Simulation summary

crystal; system; method; remark; log10 r (r in s⁻¹ per free site), from the gas phase at 1 Torr and 100 °C; log10 r (r in s⁻¹ per free site), from the gas phase at 1 Torr and 200 °C; log10 r (r in s⁻¹ per free site), from the gas phase at 1 Torr and 300 °C; log10 r (r in s⁻¹ per free site), from the gas phase at 1 Torr and 400 °C; lg(k/s⁻¹), adsorbed state → TS, at 100 °C; lg(k/s⁻¹), adsorbed state → TS, at 200 °C
β-phase Si₃N₄(0001) with surface group densities of 6.0 nm⁻² (NH₂) and 6.0 nm⁻² (NH); "reaction N-SiH(NMe2)2* + NH3 → N-SiH(NH2)(NMe2)* + HNMe2 (co-reactant's ligand exchange; following N-H* + SiH(NMe2)3 → N-SiH(NMe2)2* + HNMe2; the grafted Si is bonded to one NH of the surface), 1.50 nm² cell"; transition-state theory on ωB97M-V//r²SCAN+rVV10 with a CCSD(T) cluster correction; r2SCAN+rVV10 missed its lab check on barriers; -18.1; -14.0; -11.3; -9.4; -12.5; -7.5